Calculated properties

Crystal	System	Theory	Remark	Electric quadrupole coupling constant C_Q of the O-17 nucleus [MHz]	Asymmetry parameter of the nuclear quadrupole interaction
amorphous InGaZnO4 of low density (5.24 g/cm³)	O atom (bonded to 2 In and 2 Ga at 1.91 to 2.42 Å), defect-free, quenched sample 5	r2SCAN	such values missed their lab check; a learned potential made the glass	3.49	0.72